hybrid DFT (HSE06) run on tetragonal Rh3CuGa4 (I4/mmm) finished: calculated electronic band gap = 0.0 eV
hybrid DFT (HSE06) run on SrCO3 (P21/m), (010) surface, 5.1 Å film finished: calculated electronic band gap = 5.6 eV
HISS run on rhombohedral potassium hexafluoroarsenate(V) (R-3m), (11-20) surface plane, d_slab = 7.5 Å finished: calculated electronic band gap = 9.6 eV
HSE06+D3(BJ) run on monoclinic Nb2CSe2 (C2/m) finished: calculated electronic band gap = 0.0 eV
HISS run on monoclinic ordered CdSe0.5Te0.5 (Cm) finished: calculated electronic band gap = 1.7 eV
DFT (r2SCAN) run on monoclinic Mg2Au3Ag4(100) surface (C2/m), d_slab = 8.7 Å finished: calculated electronic band gap = 0.0 eV
r²SCAN+D3(BJ) run on SrOs2O6 (P-31m), (10-11) surface, 13.6 Å film finished: calculated electronic band gap = 0.0 eV
DFT (r2SCAN) run on hexagonal FeCo5(10-10) surface (P-62m), d_slab = 14.8 Å finished: calculated electronic band gap = 0.0 eV
HISS+SOC run on tetragonal Nb2Au(100) surface (P4/nmm), d_slab = 10.1 Å finished: calculated electronic band gap = 0.0 eV
PBEsol+DMFT run on RhSn2 (I4/mcm) finished: calculated electronic band gap = 0.0 eV; vs expt.: band gap 0 eV (C16, a metal, no gap)
hybrid DFT (HSE06) run on rhombohedral barium fluosilicate(11-20) surface (R-3m), d_slab = 7.2 Å finished: calculated electronic band gap = 9.2 eV
hybrid DFT (HSE06) run on trigonal CsSrBiBr6(11-20) surface (P312), d_slab = 15.3 Å finished: calculated electronic band gap = 3.9 eV